rhombohedral ordered Sc0.6In0.2Al0.2N in R3m, No. 160, (10-10) in-plane biaxial strain of -1.5% | r²SCAN (remark: doubtful) | CBM effective mass 0.48 mₑ
tetragonal SnCd2HgS4 in I-42m, No. 121 | PBEsol (remark: doubtful) | CBM effective mass 0.91 mₑ
monoclinic KTlO in C2/m, No. 12, [100] axis strained uniaxially by -0.8% | vdW-DF | CBM effective mass 0.41 mₑ
monoclinic ordered Cd0.5Hg0.25Zn0.25S in Cm, No. 8 | PBEsol | CBM effective mass 0.08 mₑ
hexagonal SnSSe in P63mc, No. 186 | LDA+SOC | CBM effective mass 0.30 mₑ
Ba3MgTa2O9 in P-3m1, at 3 GPa | PBEsol | CBM effective mass 0.66 mₑ
SrPbLa2CoTe2O12 in R3 | PBEsol (remark: doubtful: the gap is so narrow that the bands may be inverted) | CBM effective mass 6.51 mₑ
monoclinic CH7P7Se4 in Pc, No. 7 | EV93 | CBM effective mass 2.02 mₑ